Calculated properties

R-3m NaTmS2(0001)/Fm-3m CeO2(111) was studied in r²SCAN+rVV10, where its interfacial work of separation equals 0.538 J/m2, its shortest interatomic distance across the interface equals 2.62 Å and its interface dipole equals -1.56 eV.
R-3m Ti5Al2C3(0001)/I41/amd TiO2(112) was studied in r²SCAN+rVV10 (remark: this method failed a lab check: work of separation), where its interfacial work of separation equals 3.00 J/m2.
Im-3m Mo(110)/C2/m Lu2Si2O7(010), fit 2 was studied in r²SCAN+rVV10 (remark: this method failed a lab check: work of separation), where its interfacial work of separation equals 1.33 J/m2.
F-43m BeTe(100)/P4mm BaTiO3(100), fit 2 was studied in r²SCAN+rVV10, where its interfacial work of separation equals 1.74 J/m2, its shortest interatomic distance across the interface equals 1.49 Å and its interface dipole equals 1.16 eV.
P-3m1 HfTe2(0001)/Fm-3m Au(111), fit 2 was studied in r²SCAN+rVV10, where its interfacial work of separation equals 0.742 J/m2, its shortest interatomic distance across the interface equals 2.81 Å and its contact potential difference (CPD) equals -0.403 eV.
Fm-3m SrF2(111)/R-3c Al2O3(0001) was studied in r²SCAN+rVV10, where its interfacial work of separation equals 1.08 J/m2, its shortest interatomic distance across the interface equals 1.77 Å and its interface dipole equals -0.307 eV.
Within r²SCAN+rVV10, Fm-3m Xe(100)/Fd-3m Ge(100) is found to have an interfacial work of separation of 0.160 J/m2, a shortest interatomic distance across the interface of 3.83 Å and an interface dipole of -0.317 eV.
I4/mcm Ni2B(110) on C2/c LuNbO4(010) was studied in r²SCAN+rVV10 (remark: this method failed a lab check: work of separation), where its interfacial work of separation equals 1.34 J/m2.
Within r²SCAN+rVV10, Pnnm CuSe2(010)/Fm-3m Cu(110), fit 2 is found to have an interfacial work of separation of 2.12 J/m2, a shortest interatomic distance across the interface of 2.39 Å and a contact potential difference (CPD) of 0.613 eV.
R-3m Bi(0001)/Pm-3m BaMoO3(110) was studied in r²SCAN+rVV10, where its interfacial work of separation equals 0.455 J/m2, its shortest interatomic distance across the interface equals 3.09 Å and its contact potential difference (CPD) equals 0.758 eV.
Cmcm ZrSi2(010)/R-3m Bi(01-12) was studied in r²SCAN+rVV10, where its interfacial work of separation equals 1.72 J/m2, its shortest interatomic distance across the interface equals 2.80 Å and its contact potential difference (CPD) equals 0.167 eV.
P21/m ZrS3(001)/Fm-3m BaO(100) was studied in r²SCAN+rVV10, where its interfacial work of separation equals 0.418 J/m2, its shortest interatomic distance across the interface equals 3.42 Å and its interface dipole equals 1.56 eV.
Within r²SCAN+rVV10, R3m MoS2(0001) on Fm-3m PbSe(111) is found to have an interfacial work of separation of 0.282 J/m2, a shortest interatomic distance across the interface of 3.24 Å and an interface dipole of 0.876 eV.
P4/mmm MnIr(110) on R-3m Sb(0001) was studied in r²SCAN+rVV10, where its interfacial work of separation equals 2.25 J/m2, its shortest interatomic distance across the interface equals 2.67 Å and its contact potential difference (CPD) equals 0.628 eV.
R3m InSe(0001)/Fm-3m PbS(111) was studied in r²SCAN+rVV10, where its interfacial work of separation equals 0.270 J/m2, its shortest interatomic distance across the interface equals 3.52 Å and its interface dipole equals 0.551 eV.
Within r²SCAN+rVV10, P42/mnm MnF2(101)/P42/mnm ZnF2(101), fit 3 is found to have an interfacial work of separation of 1.52 J/m2, a shortest interatomic distance across the interface of 2.04 Å and an interface dipole of -0.0744 eV.
Within r²SCAN+rVV10, Fm-3m ThSe(100)/Pm-3n Nb3Ge(100) is found to have an interfacial work of separation of 1.84 J/m2, a shortest interatomic distance across the interface of 2.59 Å and a contact potential difference (CPD) of -1.14 eV.
P63/mmc Ta4AlC3(0001)/Fm-3m ZrC(100) was studied in r²SCAN+rVV10, where its interfacial work of separation equals 3.31 J/m2, its shortest interatomic distance across the interface equals 2.23 Å and its contact potential difference (CPD) equals 0.807 eV.
Within r²SCAN+rVV10, C2/m NbSb2(10-1) on I4/mmm NbGa3(101) is found to have an interfacial work of separation of 2.53 J/m2, a shortest interatomic distance across the interface of 2.77 Å and a contact potential difference (CPD) of 0.294 eV.
Within r²SCAN+rVV10, P63mc CdSe(0001)A/Fm-3m Mg2Si(111) is found to have an interfacial work of separation of 1.11 J/m2, a shortest interatomic distance across the interface of 2.59 Å and an interface dipole of 1.30 eV.
Im-3m Li(110)/P4/nmm TaMoN(001), fit 2 was studied in r²SCAN+rVV10, where its interfacial work of separation equals 1.69 J/m2, its shortest interatomic distance across the interface equals 1.93 Å and its contact potential difference (CPD) equals 0.548 eV.
Within r²SCAN+rVV10, P3121 BaZnO2(10-10)/I-42d CuInSe2(101) is found to have an interfacial work of separation of 1.28 J/m2, a shortest interatomic distance across the interface of 2.04 Å and an interface dipole of -1.99 eV.
Fm-3m Pt(111)/R-3 ZnTiO3(10-14) was studied in r²SCAN+rVV10 (remark: this method failed a lab check: work of separation), where its interfacial work of separation equals 1.28 J/m2.
Within r²SCAN+rVV10, P63/mmc Ta2AlC(0001) on P63/mmc Sm(0001) is found to have an interfacial work of separation of 3.20 J/m2, a shortest interatomic distance across the interface of 3.05 Å and a contact potential difference (CPD) of 1.70 eV.
I4/mmm In(101) on Pm-3m Ni3Si(111) was studied in r²SCAN+rVV10, where its interfacial work of separation equals 2.36 J/m2, its shortest interatomic distance across the interface equals 2.48 Å and its contact potential difference (CPD) equals -1.17 eV.
Pm-3m ThRh3(110)/Fm-3m Co2FeAl(110) was studied in r²SCAN+rVV10, where its interfacial work of separation equals 4.47 J/m2, its shortest interatomic distance across the interface equals 2.46 Å and its contact potential difference (CPD) equals -0.537 eV.
Fm-3m CsF(100) on P63mc CdSe(10-10) was studied in r²SCAN+rVV10, where its interfacial work of separation equals 0.390 J/m2, its shortest interatomic distance across the interface equals 2.19 Å and its interface dipole equals -2.15 eV.
Within r²SCAN+rVV10, I4/mmm Ba4Sb2O(001)/I-42m Cu2HgSiTe4(001) is found to have an interfacial work of separation of 0.660 J/m2, a shortest interatomic distance across the interface of 2.55 Å and an interface dipole of -1.14 eV.
Within r²SCAN+rVV10, Im-3m Cr(100) on Cmce KO(010) (remark: this method failed a lab check: work of separation) is found to have an interfacial work of separation of 0.539 J/m2.
P63/mmc Ta2AlC(0001) on P63/mmc MnTe(10-12), fit 2 was studied in r²SCAN+rVV10 (remark: this method failed a lab check: work of separation), where its interfacial work of separation equals 2.58 J/m2.
Cmmm Nb5B6(010)/Cmcm NbB(010), fit 2 was studied in r²SCAN+rVV10, where its interfacial work of separation equals 7.48 J/m2, its shortest interatomic distance across the interface equals 2.56 Å and its contact potential difference (CPD) equals -0.0459 eV.
Within r²SCAN+rVV10, Fm-3m GeTe(111)/P63/mmc WSe2(0001) is found to have an interfacial work of separation of 0.304 J/m2, a shortest interatomic distance across the interface of 3.09 Å and an interface dipole of 0.145 eV.